r²SCAN predicts that an O atom (bonded to 2 In and 1 Ga; 3.80 Å from the defect) at an O vacancy (charge 0; the missing O was bonded to 3 In; nearest metals In at 1.7 Å, In at 1.8 Å, In at 2.1 Å, Zn at 3.1 Å and In at 3.2 Å) in amorphous InGaZnO4 (remark: such values missed their lab check; a learned potential made the glass) has a ¹⁷O C_Q of 5.68 MHz and a η_Q of 0.62.
HSE06 on r2SCAN geometries predicts that an O atom (neighbours Ga at 1.82 Å (which has 4 O), Zn at 1.94 Å (4 O), Ga at 1.97 Å (4 O); 2.6 Å from the defect) at interstitial H (charge -1; as H on metal; nearest metals Ga at 1.6 Å, Zn at 1.8 Å, Ga at 3.0 Å, Ga at 3.3 Å and Zn at 3.4 Å) in a-InGaZnO (In:Ga:Zn = 1:3:2) (remark: such values missed their lab check; a learned potential made the glass; usually not the lowest form at this charge) has a ¹⁷O C_Q of 6.58 MHz and a η_Q of 0.38.